compound, space group, functional, total magnetic moment per atom [μB/atom]
InP, -, HSEsol, 0.0
Rb5(AsO4)(ClO4)2, R3m, r2SCAN+rVV10, 0.0
Mg2P2O7·3H2O, P1, r2SCAN, 0.0
KCoO2, I-42d, PBEsol, 0.0